First-principles data

α-Al2O3 in R-3c, As on Al's site, charge -3, spin 1/2, about C1 symmetry, nucleus: Al with 6 O at 1.85 to 2.02 Å, 2.67 Å from the atom with the most spin / DD-PBE0 on HSE06 geometries (remark: this charge is never the stable one; the sign means little, as η is near 1) / quadrupole coupling constant CQ(²⁷Al): 3.58 MHz
AlN, interstitial hydrogen atom (H_i), charge 0, spin 1/2, about C3v symmetry, nucleus: Al with 4 N at 1.89 Å, 3.8 Å from the atom with the most spin, mean of 3 alike / r2SCAN on HSE06 geometries (remark: this charge is never the stable one) / quadrupole coupling constant CQ(²⁷Al): 1.54 MHz / atomic spin population (Voronoi partitioning): 0.003 electrons